DFT results

r²SCAN run on amorphous 10:1:1 indium-gallium-zinc oxide, O atom (bonded to 1 In and 2 Ga; 2.76 Å from the defect) at an O vacancy holding two H (charge +2; as one H on metal and a hydroxyl; the missing O was bonded to 2 Ga and 1 Zn; nearest metals Ga at 1.8 Å, Zn at 1.9 Å, Ga at 2.8 Å, Ga at 3.2 Å and In at 3.5 Å) (remark: not checked against measurements; a learned potential made the glass; without the cell's charged background, about 0.2 eV higher per unit of positive charge; with the core hole its sign may differ) finished: ΔE_B(O 1s, initial state) with respect to the pristine-film O average = -0.14 eV, O 1s BE shift (initial state only, same atom, defective minus pristine) = -0.09 eV
r²SCAN run on amorphous Ga-Zn oxide (Ga:Zn = 5:1), O atom (bonded to 2 Ga and 1 Zn; 3.19 Å from the defect) at an O vacancy with one H 2.9 Å away (charge -1; as H on metal; the missing O was bonded to 3 Ga; the metals nearest to the vacant site are Ga at 1.5 Å, Ga at 1.6 Å, Ga at 2.1 Å, Ga at 3.1 Å and Ga at 3.5 Å) (remark: not checked against measurements; a learned potential made the glass; metals trap two of the electrons; without the cell's charged background, about 0.2 eV higher per unit of positive charge; with the core hole its sign may differ) finished: ΔE_B(O 1s, initial state) with respect to the pristine-film O average = -0.20 eV, O 1s BE shift (initial state only, same atom, defective minus pristine) = -0.10 eV